With r²SCAN, we obtain for monoclinic La4Ni2Ag3 (#10) a spectral width of the indefinite-permittivity range of 0.00 eV and a ⟨ε2^inter⟩ (800–2500 nm) of 36.
With r²SCAN, we obtain for orthorhombic Ag7SeS2F2 (#44) a spectral width of the indefinite-permittivity range of 0.11 eV and a ⟨ε2^inter⟩ (800–2500 nm) of 5.3.
Calculations on tetragonal La5MgCu4 (#123) with r²SCAN yield an unscreened Drude plasma frequency ħω_p of 4.31 eV, a smallest principal Drude plasma energy ħω_p of 3.71 eV, a lowest plasmon frequency of 10.88 eV, a Q_LSP (−ε′/ε″) at 633 nm of 0.27, a percentage of solar radiation absorbed by an opaque slab of 40 % and a light transmittance τv of a 10 nm layer of 28 %.
With r²SCAN, we obtain for orthorhombic Mg2NiPt (#65) a DOS at EF with SOC of 0.24 per eV per atom and a cohesive energy Ec including the spin-orbit interaction of 3.77 eV per atom.
With r²SCAN shifted to the HSE06 gap, we obtain for Ba2ErRuO6 (Fm-3m) a direct optical absorption coefficient α at λ = 589 nm of 0.00 per μm and a theoretical maximum power conversion efficiency of a 0.5 μm thick solar cell from direct absorption of 5.9 %.
Calculations on trigonal CaHfBr6 (#162) with r²SCAN+rVV10 yield an electron eff. mass (ab plane) of 15 mₑ and an effective electron mass in the c direction of 0.59 mₑ.
With r²SCAN+rVV10, we obtain for Rb2CdGeCl6 (Fm-3m) an average volume per atom of 28.0 Å³/atom.
Calculations on rhombohedral Eu2SeI2 (#166) with r²SCAN+rVV10 yield a valence-band hole effective mass within the ab plane of 4.2 mₑ and a hole effective mass along the c axis of 36 mₑ.
Calculations on Zr2TiAgN (P4/mmm) with r²SCAN yield a logarithmic volume derivative of the magnetic moment of 1.95 and a bulk modulus of 157 GPa.
Calculations on Sc3PtAl3Si2 (P-62m) with r²SCAN yield an E_form of -0.93 eV per atom.
With r²SCAN, we obtain for monoclinic Sc5Se5S2 (#12) a plasma energy of 1.89 eV, a √⟨v_F²⟩ of 3.92 ×10⁵ m/s, an interconnect figure of merit ρλ of 58.0 ×10⁻¹⁶ Ω m², a lowest plasma frequency ωp of 0.95 eV, a Drude plasma energy (maximum over directions) of 2.80 eV and a resistivity × MFP along the best axis of 27.6 ×10⁻¹⁶ Ω m².
Calculations on La3NiSn (P63/mmc) with r²SCAN yield an average volume per atom of 28.6 Å³/atom.